DFT results

When CaSi (Cmcm) is calculated with RPBE + defect scattering theory (remark: not checked against measurements; this defect holds the excess only above a site fraction of about 2e-04 at 400 °C), the residual resistivity per at.% excess Si (dilute limit, off-center Si on the Ca site as the compensating defect) is 48.9 micro-ohm cm.
When ZrSi (Cmcm) is calculated with RPBE + defect scattering theory (remark: not checked against measurements; this defect holds the excess only below a site fraction of about 7e-11 at 400 °C), the dilute-limit residual resistivity increase per at.% of excess Si, off-stoichiometry accommodated by vacancies on the Zr sublattice is 108 micro-ohm cm.
We ran RPBE + defect scattering theory on titanium disilicide (Fddd, orthorhombic) (lattice parameters ordered a < b < c) (remark: not checked against measurements; this defect holds the excess only above a site fraction of about 7e-10 at 400 °C) and found that its residual resistivity per at.% excess Si in the dilute limit, with Si_Ti antisite defects is 23.0 micro-ohm cm.
We ran RPBE + defect scattering theory on RhSi (Pnma) (remark: not checked against measurements; this defect holds the excess only below a site fraction of about 2e-10 at 400 °C; only the initial slope, as a whole at.% may add far less) and found that its dilute-limit residual resistivity increase per at.% of excess Si, off-stoichiometry accommodated by vacancies on the Rh sublattice is 186 micro-ohm cm.
When TaSi2 (P6222) is calculated with r²SCAN + defect scattering theory (remark: not checked against measurements), the dilute-limit residual resistivity increase per at.% of excess Si, off-stoichiometry accommodated by vacancies on the Ta sublattice is 103 micro-ohm cm.
We ran RPBE + defect scattering theory on NbSi2 (P6222) (remark: not checked against measurements; this defect holds the excess only below a site fraction of about 7e-04 at 400 °C) and found that its dilute-limit residual resistivity increase per at.% of excess Si, off-stoichiometry accommodated by vacancies on the Nb sublattice is 111 micro-ohm cm.
When moly disilicide (I4/mmm, tetragonal) is calculated with PBEsol + defect scattering theory (remark: not checked against measurements; only the initial slope, as a whole at.% may add far less), the dilute-limit residual resistivity increase per at.% of excess Si, off-stoichiometry accommodated by vacancies on the Mo sublattice is 134 micro-ohm cm.